HISS+SOC run on Zn3SeTe2(010) (No. 9), thickness t = 12.6 Å finished: electron affinity = 3.28 eV
HSE12s+SOC run on RbSbO2(001) (No. 15), thickness t = 4.7 Å finished: electron affinity = 1.52 eV
HSE06 run on Ag2SnTe3 (Cmc21), (100) surface, 13.5 Å film finished: electron affinity = 4.17 eV
HSE12s run on WMo2S5Te (No. 8), 2D sheet, layer count 2 (remark: doubtful) finished: electron affinity = 3.66 eV
r²SCAN+D3(BJ)-ATM run on ZnInNO (Pca21), (100) surface, 11.7 Å film finished: electron affinity = 4.85 eV
r²SCAN+SOC run on Si2CSn(100) (No. 42), thickness t = 9.2 Å finished: electron affinity = 4.19 eV
r²SCAN+rVV10 run on trirutile Cr2TeO6(001), thickness t = 4.6 Å finished: electron affinity = 3.85 eV
r2SCAN run on CaCuSb(11-20) (No. 194), thickness t = 8.8 Å finished: electron affinity = 3.03 eV
PBEsol+D3(BJ) run on Sn4GeS5Se5 (No. 8), 2D sheet, layer count 2 (remark: doubtful) finished: electron affinity = 5.65 eV
PBEsol run on K2PuCl6(110) (No. 12), thickness t = 11.7 Å (remark: doubtful: the cells may differ in a second way, such as a distortion that only some of them made, so their differences needn't come from the stated change) finished: electron affinity = 5.54 eV
HLE17 run on Hf2ZrTiSe8 (No. 12), 2D sheet, layer count 2 finished: electron affinity = 6.60 eV
HSE06 run on PbZnSeTe, Tl-on-Pb substitution (Tl_{Pb}) in a sheet, sublattice concentration 1/9 (remark: doubtful) finished: electron affinity = 5.56 eV
PBEsol run on CdC4N2H4Cl2(100) (No. 12), thickness t = 5.8 Å finished: electron affinity = 4.16 eV
HISS run on cesium hexafluoroiodate(V) (CsIF6) (No. 148), (11-20) slab, thickness t = 16.2 Å finished: electron affinity = 2.75 eV
LDA run on lanthanum orthovanadate (LaVO4) (No. 125), (100) slab, thickness t = 11.5 Å finished: electron affinity = 4.39 eV
r²SCAN+D3(BJ)-ATM+SOC run on InGa2P3(100) (No. 5), thickness t = 5.9 Å finished: electron affinity = 4.60 eV